Calculated properties

## 4H-carborundum, substitutional Ag on the Si site (Ag(Si)), 4H polytype, charge -2, spin 1/2, on the hexagonal site of Si, about C1 symmetry, nucleus: Si with 4 C at 1.84 to 1.90 Å, 1.84 Å from the atom with the most spin
r2SCAN on HSE06 geometries results
remark: rough, as it's sensitive to the k-mesh; the isotropic part lacks core polarization
A_iso(²⁹Si): 20.5 MHz
anisotropic HF interaction constant b for ²⁹Si (defined by A∥ = a + 2b): -0.66 MHz

## diamond cubic elemental silicon, Li–Pt defect pair (Li(i)–Pt(Si)), charge -1, spin 1, about Cs symmetry, nucleus: Si with 4 Si at 2.35 to 2.36 Å, 3.82 Å from the atom with the most spin, mean of 2 alike
DFT-HSE06 results
remark: the ground state is unsure; sensitive to the k-mesh; rough, as it's sensitive to the k-mesh; the isotropic part lacks core polarization
A_iso(²⁹Si): -15.2 MHz
anisotropic HF interaction constant b for ²⁹Si (defined by A∥ = a + 2b): -1.66 MHz

## α-quartz silicon(IV) oxide, Li–Al defect pair (Li(i)–Al(Si)), charge +1, spin 1/2, about C1 symmetry, nucleus: Si with 4 O at 1.59 to 1.69 Å, 1.69 Å from the atom with the most spin
DFT-HSE06 results
remark: HSE06, which gave the structure, may spread the hole too far; the isotropic part lacks core polarization
A_iso(²⁹Si): 29.2 MHz
anisotropic HF interaction constant b for ²⁹Si (defined by A∥ = a + 2b): 0.61 MHz